According to r2SCAN+rVV10, triclinic AuAgI<sub>6</sub> [P-1, no. 2] has a zz component of the Au electric-field-gradient tensor in its principal axis system of 8.14 ×10²¹ V/m², a η<sub>Q</sub>(Au) of 0.42, an Au quadrupolar coupling magnitude of 108 MHz and a highest-frequency Au NQR line of 55.4 MHz.
At the r2SCAN level, monoclinic PbNa<sub>4</sub>Ge<sub>2</sub>S<sub>6</sub> [C2, no. 5] shows an rms atomic displacement of sodium per Cartesian direction at 298 K of 0.151 Å, an rms atomic displacement of lead per Cartesian direction at 298 K of 0.119 Å, an rms atomic displacement of germanium per Cartesian direction at 298 K of 0.096 Å and an rms atomic displacement of sulfur per Cartesian direction at 298 K of 0.116 Å.
According to r2SCAN, hexagonal AlIr<sub>3</sub>Zr<sub>2</sub> [P6<sub>3</sub>/mmc, no. 194] has a zz component of the Ir electric-field-gradient tensor in its principal axis system of -23.7 ×10²¹ V/m² and a η<sub>Q</sub>(Ir) of 0.56.
According to r2SCAN+U, cubic MnEuNaH<sub>6</sub> [F-43m, no. 216] has a paramagnetic Curie–Weiss temperature of -11 K.
At the r2SCAN with spin–orbit coupling level, Ba2FeTiO6 [Fm-3m] shows a Fe orbital moment for magnetization along [1 1 −1] of 0.013 μ_B and a Fe orbital moment for magnetization along [1 −1 0] of 0.013 μ_B.
According to r2SCAN, the 197Au Mössbauer resonance in tetragonal Zn<sub>2</sub>AuNi<sub>3</sub> [P4/mmm, no. 123] has a quadrupolar splitting for Au of 0.23 mm/s, a zz component of the Au electric-field-gradient tensor in its principal axis system of 2.18 ×10²¹ V/m² and a η<sub>Q</sub>(Au) of 0.00.
According to r2SCAN, AuLaMgZn₂ [Imm2] has a zz component of the Au electric-field-gradient tensor in its principal axis system of -17.9 ×10²¹ V/m², a η<sub>Q</sub>(Au) of 0.51, an Au quadrupolar coupling magnitude of 237 MHz and a highest-frequency Au NQR line of 123 MHz.
According to r2SCAN+rVV10, Ba4AuTe3 [Pmmm] has a zz component of the Au electric-field-gradient tensor in its principal axis system of 12.2 ×10²¹ V/m², a η<sub>Q</sub>(Au) of 0.08, an Au quadrupolar coupling magnitude of 161 MHz and a highest-frequency Au NQR line of 80.8 MHz.
According to r2SCAN+rVV10, rhombohedral SnHgCl<sub>2</sub> [R-3m, no. 166] has a zz component of the Hg electric-field-gradient tensor in its principal axis system of 0.46 ×10²¹ V/m², a η<sub>Q</sub>(Hg) of 0.00, a Hg quadrupolar coupling magnitude of 4.29 MHz and a highest-frequency Hg NQR line of 2.14 MHz.
According to r2SCAN with spin–orbit coupling, conduction-band electrons in inverse perovskite Sr<sub>3</sub>GeO [Pnma, no. 62] (remark: The undoped crystal's own electrons and holes change the coefficient by 10 μV/K or more up to 10¹⁸ per cm³ at 600 K and up to 10¹⁹ at 900 K, and the second set's often at heavier doping and lower temperature too. Those values hang on the gap, and on giving electrons and holes the same relaxation time. r2SCAN usually makes a gap too narrow. HSE06 gives these bands a gap of 0.70 eV) has a S at carrier concentration 1e+21 cm⁻³ and T = 900 K of -71 μV K⁻¹.
According to r2SCAN, Zr4Ir3Pt [Pm] has a zz component of the Pt electric-field-gradient tensor in its principal axis system of 15.7 ×10²¹ V/m² and a η<sub>Q</sub>(Pt) of 0.71.
At the r2SCAN level, CrNi5 [Amm2] shows a formation enthalpy of 0.06 eV atom⁻¹.
According to r2SCAN, AlCr<sub>2</sub>B<sub>2</sub> MAB phase has a g(E<sub>F</sub>) of 0.13 per eV per atom.
According to r2SCAN, tetragonal Zn<sub>2</sub>Au<sub>4</sub>LaCa [P4/mmm, no. 123] has a zz component of the Au electric-field-gradient tensor in its principal axis system of 2.33 ×10²¹ V/m², a η<sub>Q</sub>(Au) of 0.32, an Au quadrupolar coupling magnitude of 30.9 MHz and a highest-frequency Au NQR line of 15.7 MHz.
According to r2SCAN+rVV10, Ba2PtSi [R3m] has a zz component of the Pt electric-field-gradient tensor in its principal axis system of 33.4 ×10²¹ V/m² and a η<sub>Q</sub>(Pt) of 0.00.
At the r2SCAN with HSE06 band edges level, Al<sub>Ti</sub> in KTP-type rubidium titanyl phosphate (site 4a at 0.25 0.76 0.82, in the growth that favours it most) shows an energy of defect formation with the Fermi level at the gap centre of 0.50 eV.